Calculated properties

Formula & Space group & Case & Theory & Remark & Result \\
\hline
InAl₂PAs₂ & I4̄m2 & (100) surface plane, 4.1 Å thick layer & GGA-PBEsol & - & γ_surf 0.63 J/m² \\
Bi2AsSb3Se4Te5 & - & sheet & r2SCAN+rVV10 & doubtful & ionization potential 5.08 eV \\
CoAg & P-6m2 & (11-20) surface, 5.3 Å film & GGA-PBEsol & - & work function Φ 4.39 eV \\
Cu₃Zn & P6̄m2 & - & GGA-PBE & - & volume per atom 12.4 Å³/atom \\